## CaPdAl9 (space group P63/mmc, no. 194)
r²SCAN results
resistivity times mean free path along worst axis: 19.1 ×10⁻¹⁶ Ω m²